DFT results

At the PET-MAD-S 1.6 (machine-learned potential) level, A15 trivanadium silicide (uniaxial [110] strain of -3%, laterally clamped) shows a lowest zone-centre optic mode frequency (negative when imaginary) of 178.5 1/cm.

At the r²SCAN level, Hf<sub>2</sub>Sn (I4/mmm, no. 139) shows a lowest zone-centre optic mode frequency (negative when imaginary) of 145.4 1/cm, a ρ<sub>ph</sub>(300 K) in the ab plane of 50.20 μΩ cm, a phonon-limited resistivity along the c axis at 300 K of 24.50 μΩ cm, an electron-phonon coupling parameter of 0.241 and an electron mean free path λ (300 K) of 10.88 nm.